Calculated properties

Compound & Space group & Case & Functional & Remark & Result \\
\hline
monoclinic Al$_{3}$Ga$_{4}$As$_{7}$ & Cm & neutral vacancy on the Al sublattice (site 1 of 3), 42-atom cell & DFT-PBEsol & doubtful & net spin magnetisation per cell 1 μ_B \\
rhombohedral Al$_{7}$P$_{4}$As$_{3}$ & R3m & neutral vacancy on the As sublattice (site 3 of 3), 42-atom cell & DFT-r2SCAN & doubtful & net spin magnetisation per cell 0.111 μ_B; maximum atom-resolved spin moment 0.010 μ_B \\
CuPt-ordered InP$_{0.5}$As$_{0.5}$ & - & neutral As self-interstitial, 28-atom cell & PBE+D3 & doubtful: the moment doesn't fit the electron count, so bands are partly filled on this k-mesh & net spin magnetisation per cell 0.877 μ_B; maximum atom-resolved spin moment 0.355 μ_B \\
tetragonal Cr$_{2}$CdSe$_{4}$ & I4$_{1}$/amd & substitutional In impurity at the Cd site, 1 in 4 & DFT-PBEsol & doubtful: the moment doesn't fit the electron count, so bands are partly filled on this k-mesh & net spin magnetisation per cell 23.89 μ_B; maximum atom-resolved spin moment 2.969 μ_B \\
NbS2Cl2 & C2/m & neutral Li interstitial, 30-atom cell & PBE+D3(BJ) & doubtful & net spin magnetisation per cell 0.332 μ_B; maximum atom-resolved spin moment 0.023 μ_B \\
wurtzite InN & P6$_{3}$mc & substitutional C impurity at the N site, 25% C & PBE0 & doubtful & net spin magnetisation per cell 0.280 μ_B; maximum atom-resolved spin moment 0.132 μ_B \\
trigonal GaIn$_{2}$N$_{3}$ & P3m1 & neutral vacancy on the In sublattice (site 3 of 4), 36-atom cell & DFT-PBEsol & - & net spin magnetisation per cell 2.941 μ_B; maximum atom-resolved spin moment 0.260 μ_B \\
orthorhombic Al$_{3}$PAs$_{2}$ & Imm2 & neutral vacancy on the Al sublattice (next to 3 As and 1 P), 30-atom cell & DFT-PBE & doubtful: the moment doesn't fit the electron count, so bands are partly filled on this k-mesh & net spin magnetisation per cell 1.239 μ_B; maximum atom-resolved spin moment 0.196 μ_B \\
ScInN2 & Pmn21 & C substituting for N (next to 1 In and 3 Sc), 1 in 16 & DFT-PBEsol & - & net spin magnetisation per cell 1 μ_B; maximum atom-resolved spin moment 0.465 μ_B \\
ZnS & R3m & Ag substituting for Zn (site 3 of 4), 1 in 16 & DFT-PBE & doubtful: the moment doesn't fit the electron count, so bands are partly filled on this k-mesh & net spin magnetisation per cell 0.555 μ_B; maximum atom-resolved spin moment 0.113 μ_B \\
monoclinic HfMgSi$_{2}$O$_{7}$ & C2 & substitutional Au impurity at the Mg site, 1 in 4 & DFT-PBE & - & net spin magnetisation per cell 1 μ_B; maximum atom-resolved spin moment 0.487 μ_B \\
cubic Pb$_{2}$Ir$_{2}$O$_{7}$ & Fd$\bar{3}$m & neutral vacancy on the Ir sublattice, 44-atom cell & DFT-PBEsol & doubtful: the moment doesn't fit the electron count, so bands are partly filled on this k-mesh & net spin magnetisation per cell 2.778 μ_B; maximum atom-resolved spin moment 0.393 μ_B \\
monoclinic ordered Si$_{0.5}$Ge$_{2.5}$N$_{4}$ & Pm & neutral vacancy on the N sublattice (site 3 of 8), 28-atom cell & DFT (LDA) & doubtful & net spin magnetisation per cell 0.168 μ_B; maximum atom-resolved spin moment 0.052 μ_B \\
WMoSe4 & P-6m2 & neutral H interstitial, 24-atom cell & PBE+D3(BJ) & doubtful & net spin magnetisation per cell 0.107 μ_B; maximum atom-resolved spin moment 0.023 μ_B \\
hexagonal ZrBr$_{3}$ & P6$_{3}$/mcm & substitutional Ti impurity at the Zr site, 25% Ti & r²SCAN+rVV10 & doubtful & net spin magnetisation per cell 0.669 μ_B; maximum atom-resolved spin moment 0.718 μ_B \\
hexagonal BeNaSb & P6$_{3}$/mmc & substitutional Al impurity at the Be site, under -1.6% of biaxial strain in the (0001) plane, 1 in 8 & DFT-PBEsol & doubtful & net spin magnetisation per cell 0.333 μ_B; maximum atom-resolved spin moment 0.023 μ_B \\
tetragonal ordered Hf$_{0.75}$Zr$_{0.25}$O$_{2}$ & P$\bar{4}$2m & substitutional In impurity at the Zr site, 1 in 4 & DFT-PBEsol & doubtful: the moment doesn't fit the electron count, so bands are partly filled on this k-mesh & net spin magnetisation per cell 0.866 μ_B; maximum atom-resolved spin moment 0.032 μ_B \\
monoclinic ordered Mg$_{0.5}$Zn$_{0.5}$O & Pm & substitutional N impurity at the O site (site 6 of 8), 12.5% N & DFT-PBE & - & net spin magnetisation per cell 1 μ_B \\
cotunnite-type CaH$_{2}$ & - & neutral F interstitial, 24-atom cell & DFT-PBE & doubtful & net spin magnetisation per cell 1 μ_B; maximum atom-resolved spin moment 0.092 μ_B \\
trigonal ordered Hf$_{0.5}$Zr$_{0.5}$Se$_{2}$ & P$\bar{3}$m1 & substitutional Nb impurity at the Hf site, under +1.5% of biaxial strain in the (0001) plane, 1 in 4 & rev-vdW-DF2 & - & net spin magnetisation per cell 0.998 μ_B; maximum atom-resolved spin moment 0.563 μ_B \\
monoclinic Ge$_{2}$Si & Pm & neutral vacancy on the Si sublattice (site 4 of 4), 24-atom cell & MS2 & - & net spin magnetisation per cell 0.000 μ_B; maximum atom-resolved spin moment 0.000 μ_B \\
monoclinic Ga$_{4}$InP$_{4}$Sb & Cm & neutral vacancy on the Ga sublattice (site 3 of 4), 30-atom cell & DFT-PBE & doubtful: the moment doesn't fit the electron count, so bands are partly filled on this k-mesh & net spin magnetisation per cell 1.662 μ_B; maximum atom-resolved spin moment 0.210 μ_B \\
monoclinic NbTa$_{3}$N$_{4}$O$_{4}$ & Cm & substitutional C impurity at the N site (next to 1 Nb and 1 Ta), 8.33% C & DFT-PBE & - & net spin magnetisation per cell 0.999 μ_B; maximum atom-resolved spin moment 0.249 μ_B \\
tetragonal ordered CsI$_{0.5}$Br$_{0.5}$ & P4/mmm & substitutional Te impurity at the Br site, 1 in 8 & DFT (LDA) & - & net spin magnetisation per cell 1 μ_B; maximum atom-resolved spin moment 0.713 μ_B \\
rhombohedral C & R$\bar{3}$m & Ga at a substitutional site, under +0.5% of biaxial strain in the (111) plane, 1 in 32 & PBE0 & doubtful & net spin magnetisation per cell 0.250 μ_B; maximum atom-resolved spin moment 0.038 μ_B \\
orthorhombic Zr$_{2}$TiHfO$_{8}$ & Fmm2 & substitutional F impurity at the O site (4-fold site), 1 in 16 & DFT-PBEsol & doubtful: it relaxed to a cell whose proportions differ from the given one's by over 8% & net spin magnetisation per cell 1 μ_B; maximum atom-resolved spin moment 0.487 μ_B \\
rhombohedral ordered Sn$_{0.75}$Ge$_{0.25}$O$_{2}$ & R$\bar{3}$ & neutral vacancy on the Sn sublattice, 24-atom cell & DFT-PBE & - & net spin magnetisation per cell 4 μ_B; maximum atom-resolved spin moment 0.386 μ_B \\
tetragonal La$_{2}$Si$_{3}$N$_{4}$O$_{3}$ & P$\bar{4}$2$_{1}$m & substitutional B impurity at the Si site (next to 4 N), 8.33% B & WC & - & net spin magnetisation per cell 1 μ_B; maximum atom-resolved spin moment 0.125 μ_B \\
monoclinic TaLi$_{5}$O$_{5}$ & C2/m & substitutional F impurity at the O site (site 2 of 3), 10% F & DFT-PBE & doubtful & net spin magnetisation per cell 1 μ_B \\
trigonal Al$_{2}$Ga$_{3}$InN$_{6}$ & P3m1 & substitutional S impurity at the N site (site 5 of 6), 1 in 18 & DFT-PBE & doubtful & net spin magnetisation per cell 0.124 μ_B; maximum atom-resolved spin moment 0.008 μ_B \\
tetragonal CsAuCl3 & I4/mmm & Pt substituting for Au (4-fold site), 1 in 6 & DFT-r2SCAN & doubtful & net spin magnetisation per cell 0.111 μ_B; maximum atom-resolved spin moment 0.178 μ_B \\
monoclinic ordered GeS$_{0.5}$Se$_{0.5}$ & P2$_{1}$/m & substitutional Al impurity at the Ge site (next to 2 S and 1 Se), 1 in 16 & rVV10 & - & net spin magnetisation per cell 1 μ_B; maximum atom-resolved spin moment 0.135 μ_B \\